DFT results

Task: estimate the transition-state theory on optB88-vdW//r2SCAN+rVV10 result for Mo(CO)6 adsorbed on a full inhibitor layer of 2,2,6,6-tetramethyl-3,5-heptanedione (enol) (bound by Hthd → C11H19O2* + ½ H2; 1.7 per nm²), less one molecule per cell, on clean (100) surface of TiN (surface cell area 1.78 nm², p = 10 Pa) (remark: not checked against measurements; its electronic state is in doubt; with estimated vibrations).
Answer: log10 of the equilibrium fractional coverage by the intact molecule, ignoring reactions (250 °C) -0.8

Q: What does transition-state theory on rev-vdW-DF2//r2SCAN+rVV10 give for MoCl5 adsorbed on a full inhibitor layer of butanal (bound by butanal → C4H7O* + ½ H2; 4.0 per nm²), less one molecule per cell, on clean tungsten (110) surface (surface cell area 1.48 nm², p = 10 Pa) (remark: not checked against measurements; the inhibitors move aside, over an unknown barrier; with estimated vibrations)?
A: The log10 of the equilibrium fractional coverage by the intact molecule, ignoring reactions (400 °C) is 0.0.

Q: What does transition-state theory on rev-vdW-DF2//r2SCAN+rVV10 give for MoCl5 adsorbed on a full inhibitor layer of octylphosphonic acid (bound by OctPO3H2 + OH* → PC8H18O3* + H2O; 4.1 per nm²) on amorphous SiO₂ surface with an OH density of 4.1 nm⁻² (surface cell area 1.45 nm², p = 10 Pa) (remark: not checked against measurements; one patch of a glass that a learned potential made; the slab has a lower form; with estimated vibrations)?
A: The log10 of the equilibrium fractional coverage by the intact molecule, ignoring reactions (400 °C) is -9.8.

Task: estimate the transition-state theory on r2SCAN+rVV10 result for H2O adsorbed on a full inhibitor layer of butanoic acid (bound by nPrCOOH → C4H7O2* + ½ H2; 6.1 per nm²) on clean copper (111) surface (surface cell area 1.48 nm², p = 10 Pa) (remark: this method missed its lab check on layers' densities and losses; includes a rearrangement of the surface; may be too slow, as its settled product isn't used).
Answer: log10 of the equilibrium fractional coverage by the intact molecule, ignoring reactions (250 °C) -5.4

Task: estimate the transition-state theory on ωB97M-V//r2SCAN+rVV10 result for HfCl4 adsorbed on a full inhibitor layer of octylphosphonic acid (bound by OctPO3H2 + OH* → PC8H17O3* + H* + H2O; 5.0 per nm²) on amorphous HfO₂ surface with an OH density of 6.7 nm⁻² (surface cell area 1.19 nm², p = 10 Pa) (remark: not checked against measurements; one patch of a glass that a learned potential made; the reference layer relaxed to a lower form; with estimated vibrations).
Answer: log10 of the equilibrium fractional coverage by the intact molecule, ignoring reactions (250 °C) -9.5